| compound | symmetry | case | theory | remark | result |
|---|---|---|---|---|---|
| gaseous Ir(PH3)⁻ | - | triplet, anion of: (phosphine)iridium | ωB97M-V//ωB97X-D3(BJ) | the singlet is spin-contaminated, so the true gap is probably about twice this; a ground state's spin is unsure | singlet–triplet electronic energy gap (E$_S$ − E$_T$) 0.07 eV |
| Cu$_3$Au | No. 221 | γ-line for a rigid shift of 1/2[1$\bar{1}$0] on the (111) plane, interplanar spacing 2.16 Å at the slip plane | LDA on r²SCAN geometries | not checked against measurements | unstable stacking energy, atoms relaxed laterally as well as along the fault normal 326 mJ/m² |
| dissociative attachment of a free electron to an isolated PdBr molecule producing Pd and Br⁻ | - | - | ωB97M-V//ωB97X-D3(BJ) | not checked against measurements | minimum energy thermochemically required for the reaction at 0 K -0.96 eV |
| pristine Ru(0001) | - | surface Ru atom (bonded to 9 Ru, and to Mg of the adsorbate; 0.1 Å below the adsorbate-free surface's top heavy atom; one of 2 alike) beside intact adsorbed MgCp2, areal coverage of 0.99 per square nanometer | r²SCAN+rVV10 | partly dissociated, with a bond stretched by over 18% | shortest Ru–Ru bond 2.53 Å; upper end of the Ru–Ru bond-length range 2.82 Å; surface–adsorbate Ru–Mg bond length 2.59 Å |
| ruthenium aluminide | No. 221 | Cu-for-Ru substitution | LAK + defect scattering theory | not checked against measurements | dρ_0/dc (c → 0) 3.56 μΩ cm per at.% |
| B at the Σ9 (221)[1-10] symmetric tilt grain boundary in fcc Ir | - | one solute atom per 0.89 nm² | r²SCAN | only its sign was checked against measurements | Δ(2γ_int) per solute atom in the Rice-Wang model, solute at its most stable site on either fracture surface (negative = embrittling) 0.00 eV; change in work of separation per unit area (solute at its most stable site on either fracture surface) 0.00 J m⁻² |
| amorphous HfO2 with 6.7 OH per nm² | - | dimethylbis(methylcyclopentadienyl)hafnium adsorbed on a full inhibitor layer of bis(dimethylamino)dimethylsilane (bound by SiMe2(NMe2)2 + H* → SiC4H12N* + C2H7N; 1.7 per nm²), 1.19 nm² cell | optB88-vdW//r²SCAN+rVV10 | not checked against measurements; crowded by its periodic images; one patch of a glass that a learned potential made | adsorption energy of the intact molecule, negative when bound -0.94 eV |
| amorphous mixed oxide of indium, gallium and zinc in the atomic proportions 3:1:2 | - | O atom (neighbours Ga at 1.84 Å (which has 4 O), Zn at 1.94 Å (4 O), In at 2.13 Å (6 O)), quenched, defect-free, sample ID 2, 1 eV broadening applied, energy calibrant: measured ZnO peak | r²SCAN with a full core hole | such values missed their lab check; a learned potential made the glass | onset energy of the oxygen K-edge NEXAFS spectrum at the 0.25 Mb level 532.20 eV; centroid energy of the O K-edge absorption spectrum between 528 and 548 eV 538.42 eV; position of the 1st of 3 absorption peaks at the O K edge 534.2 eV; O K-edge XAS peak position (peak 2 of 3) 536.9 eV; O K-edge photoabsorption peak location (no. 3 of 3) 540.3 eV |
| a-HfO$_2$ on a-Al$_2$O$_3$ | - | Al atom (bonded to 4 O at 1.74 to 1.75 Å; 5.6 Å into the amorphous Al2O3 from the interface) in a stack | HSE06 ΔSCF | atoms' shifts narrowly missed their lab check; one small model of the interface; the frozen core made Al's shifts 12% off in test molecules | Al 2p BE shift (reference: mean peak position inside the amorphous Al$_2$O$_3$ film) -0.27 eV |
| O vacancy holding one H in amorphous In-Ga oxide (In:Ga = 1:2) | - | charge state q = +1, H with one Ga neighbor at 1.71 Å, In neighbors at 2.04 and 2.34 Å and the closest O 2.40 Å away | r²SCAN | a learned potential made the glass; this method's wavenumbers just missed their lab check | highest harmonic vibrational frequency of H 1408 cm⁻¹; Bader net charge on hydrogen -0.49 e |
| amorphous Al2O3 with 7.2 OH per nm² | - | MoO2Cl2 adsorbed on a full inhibitor layer of butyl(dimethylamino)dimethylsilane (bound by SiMe2(nBu)(NMe2) + H* → SiC6H15* + C2H7N; 2.7 per nm²), 1.11 nm² cell | transition-state theory on HSE06-D3(BJ)//r²SCAN+rVV10 | not checked against measurements; one patch of a glass that a learned potential made; the slab has a lower form; with estimated vibrations | decadic logarithm of the molecular desorption rate constant in s⁻¹ at 250 °C 12.5 |
| the gas-phase reaction C6H5NH2 + Si(NH2)(OSiH3)3 → NH3 + Si(OSiH3)3(NHC6H5) | - | second reactant: a molecular model of an amino group on oxide; surface modeled: silicon oxynitride | PBE0-D3(BJ)//ωB97X-D3(BJ) | not checked against measurements | activation enthalpy ΔH‡ at 298 K for the singlet pathway from isolated reactants 96.7 kJ mol⁻¹ |